DFT-r2SCAN run on WMo2O6 (P42/mnm), (001) surface, 4.0 Å film finished: density of states within about 0.2 eV of the Fermi energy = 0.194 states/eV per atom
DFT-PBEsol run on cubic Mg3Ga (111) surface (#221), 5.0 Å film finished: workfunction = 3.96 eV
DFT (LDA) run on orthorhombic Sr4Sn2PO7 (#35), far pair (remark: doubtful) finished: total magnetic moment per cell = 0.375 μB, largest local spin magnetic moment μ_spin = 0.052 μB
DFT-r2SCAN run on orthorhombic W2PtPd3 (#25) finished: enthalpy of formation = -0.13 eV atom⁻¹
TM run on monoclinic OsRuRh8 (#10) finished: atomic volume = 13.7 Å^3/atom
DFT-r2SCAN run on Cs2NbCl4Br2 (I4/mmm) finished: calculated E_gap = 0.00 eV
PET-OMat-S (machine-learned potential) run on tetragonal K3RbLi4Te4 (#107) finished: GH = 11.87 GPa, modulus of elasticity (Hill average) = 29.49 GPa, highest phonon frequency at q = 0 for the cell used in the calculation = 317.5 cm-1, energy relative to the composition-weighted average of RbLiTe and KLiTe in their P4/nmm forms = 2.158 meV per atom, VRH Poisson's ratio = 0.242, longitudinal wave velocity of the polycrystalline aggregate = 3.253 km s⁻¹
DFT-PBEsol run on monoclinic In2AlP3 (#4), V_Al^0 center, 24-atom cell finished: calculated widest DOS gap near the Fermi level EF = 0.235 eV, calculated ε(lowest unoccupied) − ε(highest occupied) = 0.000 eV
DFT-PBEsol run on tetragonal MgPd2Zn (110) surface (#123), 4.2 Å film finished: surface energy γ = 1.42 J/m^2
DFT (LDA) run on monoclinic Cs2Al2P2S (010) surface (#12), 7.9 Å film finished: E_vac − E_CBM = 2.47 eV
DFT-PBEsol run on monoclinic Pb7S3Se4 (#12), Se_S^0 center (site 2 of 2), 42-atom cell, from the pure elements finished: formation energy E_f = 0.06 eV
DFT-PBEsol run on tetragonal Ti2Pt2Pd (#127), Ni_Pt center, 1 in 12 finished: energy of substitution = 0.67 eV
HISS run on VNi5 (C2/m), (110) surface, 6.3 Å film finished: calculated E_gap = 0.00 eV
WC run on zinc-blende CdTe (F-43m), Sn substituting for Te, 1 in 16 (remark: doubtful) finished: total magnetic moment per cell = 0.203 μB, largest local spin magnetic moment μ_spin = 0.070 μB
DFT-HSE06 run on tetragonal LaPdGeP (#129) finished: density of states within about 0.2 eV of the Fermi energy = 0.373 states/eV per atom
DFT (LDA) run on rhombohedral YRhAl4Ge2 (11-20) surface (#166), 10.2 Å film (remark: doubtful: it includes the strain energy of another functional's geometry) finished: surface energy γ = 1.44 J/m^2
DFT-PBEsol run on orthorhombic Ti3VN4 (#65), Nb_V center, 1 in 4 finished: density of states within about 0.4 eV of the Fermi energy = 0.463 states/eV per atom
DFT-r2SCAN run on Ca2MnI6, S substituting for I in a sheet, 1 in 24 (remark: doubtful) finished: E_vac − E_CBM = 5.71 eV
vdW-DF-cx run on tetragonal Ta5Mn4Rh (101) surface (#123), 11.8 Å film (remark: doubtful: it includes the strain energy of another functional's geometry) finished: surface energy γ = 3.62 J/m^2
DFT-HSE06 run on monoclinic La3AgO6 (#10) finished: calculated ε(lowest unoccupied) − ε(highest occupied) = 2.440 eV
DFT-PBEsol run on tetragonal LaCo2BP (#107), Y_La center, 1 in 5 finished: energy of substitution = -0.04 eV
PET-OMat-S (machine-learned potential) run on rhombohedral MgTiF6 (#148), Sb_Ti center, 1 in 4 finished: energy of substitution = 6.48 eV
DFT-r2SCAN run on cubic TiRhAs (110) surface (#216), 8.2 Å film finished: mean nearest-neighbor separation = 2.460 Å, film thickness measured between the outermost atomic centers = 6.412 Å, minimum nearest-neighbour distance = 2.408 Å
DFT-PBEsol run on trigonal CsAgTeCl6 (11-20) surface (#149), 10.4 Å film finished: valence band maximum below the vacuum level = 6.27 eV